{"formula": "platinum silicide", "sg": "Pnma, #62", "case": "decohesion between adjacent (011) planes, MnP structure, setting with c > a > b, interlayer spacing 1.03 Å at the cut, Si termination on both surfaces", "xc": "DFT-r2SCAN", "remark": "in r2SCAN the structure is unstable, or nearly so, even before it's strained", "areal density of broken bonds [per nm²]": 30.7}